Computed values

crystal & case & functional & remark & gas-phase electronic part of the Gibbs energy barrier at 25 °C [kJ/mol] & continuum solvation part of the Gibbs energy barrier at 25 °C [kJ/mol] & zero-point part of the Gibbs energy barrier at 25 °C [kJ/mol] & thermal enthalpy part of the Gibbs energy barrier at 25 °C [kJ/mol] & entropic (-TΔS) part of the Gibbs energy barrier at 25 °C [kJ/mol] \\
\hline
the aqueous cleavage of the B-O bond of [BF2(OH)-OH]⁻ by HF & 3 further explicit waters, etchant at 1 mol/L, dissociative path & ωB97M-V/SMD//B3LYP-D4 & this method missed its lab check; rough, as its top isn't a saddle & -50.9 & 70.9 & 1.9 & 5.1 & 34.9 \\